Computed values

| Crystal | System | Method | Remark | Result |
|---|---|---|---|---|
| rutile SnO2, clean (110) surface | ordered monolayer of the phosphonic acid C12H27O3P (R-PO(OH)2 → RPO3H* + H*, R = dodecyl, H* on a surface anion), 4.66 molecules/nm², 2 per cell | BEEF-vdW on rev-vdW-DF2 geometries | not checked against measurements; sensitive to the slab's thickness; not every molecule is bonded to the surface | reaction energy per molecule relative to the uncoated surface and gas-phase molecules (negative = favorable) -2.68 eV |
| bare Al(111) | ordered monolayer of the carboxylic acid C19H38O2 (R-COOH → RCOO* + ½ H2, R = octadecyl), 4.15 molecules per nm², 2 per cell | rev-vdW-DF2 | not checked against measurements; a thicker slab binds a little more weakly | reaction energy per molecule relative to the uncoated surface and gas-phase molecules (negative = favorable) -3.26 eV; grafting energy per unit area from the vapour onto the ungrafted surface (negative = favourable) -13.5 eV/nm² |
| bare Ni(111) surface | ordered monolayer of the phosphonic acid C12H27O3P (R-PO(OH)2 → RPO3* + H2, R = dodecyl), 4.81 molecules/nm², 1 per cell | BEEF-vdW on rev-vdW-DF2 geometries | not checked against measurements | reaction energy per molecule relative to the uncoated surface and gas-phase molecules (negative = favorable) -0.84 eV; work function of the bare surface 5.28 eV |
| bare AlN(10-10) | ordered monolayer of the phosphonic acid C7H9O3P (R-PO(OH)2 → RPO3H* + H*, R = benzyl, H* on a surface anion), 3.24 molecules per nm², 1 per cell | rev-vdW-DF2 | not checked against measurements; protons moved, so the layer isn't quite the equation's product | reaction energy per molecule relative to the uncoated surface and gas-phase molecules (negative = favorable) -6.91 eV; grafting energy per unit area from the vapour onto the ungrafted surface (negative = favourable) -22.4 eV/nm² |
| fully OH-capped 4H-SiC(0001) surface, one OH per topmost Si | ordered monolayer of the silanetriol C6H3F5O3Si (O-H* + R-Si(OH)3 → O-Si(OH)2R* + H2O, R = pentafluorophenyl), 3.49 molecules/nm², 2 per cell | rev-vdW-DF2 | not checked against measurements; on the hexagonally stacked one of this polytype's two terraces; the silanes aren't cross-linked | reaction energy per molecule relative to the uncoated surface and gas-phase molecules (negative = favorable) -0.31 eV; grafting energy per unit area from the vapour onto the ungrafted surface (negative = favourable) -1.1 eV/nm² |
| bare ZnO(10-10) in the wurtzite structure | ordered monolayer of the thiol C7H8S (R-SH → RS* + H*, R = benzyl, H* on a surface anion), 2.39 molecules/nm², 2 per cell | optB88-vdW on rev-vdW-DF2 geometries | not checked against measurements | reaction energy per molecule relative to the uncoated surface and gas-phase molecules (negative = favorable) -2.65 eV |
| bare Pt(111) | ordered monolayer of the thiol C11H25NS (R-SH → RS* + ½ H2, R = 11-aminoundecyl), 4.28 molecules per nm², 2 per cell | rev-vdW-DF2 | not checked against measurements | reaction energy per molecule relative to the uncoated surface and gas-phase molecules (negative = favorable) -2.49 eV; grafting energy per unit area from the vapour onto the ungrafted surface (negative = favourable) -10.7 eV/nm²; work function of the bare surface 5.99 eV |